| crystal | space group | case | theory | remark | result |
|---|---|---|---|---|---|
| SiO<sub>2</sub>(101) (α-cristobalite, 4.9 single silanols/nm²) | - | band of the Hf-O stretch of OH bonded to Hf (the higher in wavenumber of 2 such; one mode per cell) at the reacting site after the step Hf-O-H* + SiCl4 → Hf-O-SiCl3* + HCl (earlier: HfCl4 binds at O-H and loses Cl as HCl, then H2O replaces the grafted group's Cl with OH, releasing HCl (three times)), cell covering 1.6 square nanometres | DFT (PBEsol) | such values missed their lab check in r2SCAN+rVV10; the product may have lower forms | harmonic vibrational wavenumber ν̃ 624 cm-1 |
| otherwise H-covered Si(110) | - | band of the bend of SiH bonded to two Cl and Ge (the lower in wavenumber of 2 such; one mode per cell) at the reacting site after the step SiH2Cl2(g) → SiHCl2* + H* (at two bonded surface atoms (bare Ge and bare Ge)), 1.3 nm² cell | rev-vdW-DF2 | the product may have lower forms | harmonic vibrational wavenumber ν̃ 716 cm-1 |
| hydroxylated alpha-Al<sub>2</sub>O<sub>3</sub> (0001) carrying 15.3 × 10¹⁴ bridging OH/cm² | - | band of the O-H stretch of OH bonded to two Al (the lower in wavenumber of 2 such; one mode per cell) at the reacting site before the step O-H* + SiMe3(NMe2) → O-SiMe3* + HNMe2, cell covering 1.4 square nanometres | DFT (PBEsol) | such values missed their lab check in r2SCAN+rVV10 | harmonic vibrational wavenumber ν̃ 3674 cm-1 |
| β-Si3N4(0001) with 6.0 NH2 and 6.0 NH per nm² | - | band of the antisymmetric deformation of CH3 bonded to C (2 modes per cell) at the reacting site after the step N-H* + Si(nPr)Cl3 → N-Si(nPr)Cl2* + HCl, 1.5 nm² cell | r2SCAN+rVV10 | such values missed their lab check in r2SCAN+rVV10; the product may have lower forms | intensity-weighted band centre (harmonic) 1484 cm-1; ω<sub>harm</sub> (D in place of H) 1065 cm-1 |
| monoclinic HfO2 | P21/c | Zr on Hf's site next to interstitial H, charge -1, C1 symmetry, local vibrational mode: the 3rd highest of 3 | r2SCAN meta-GGA | - | ω<sub>harm</sub> 992 cm-1 |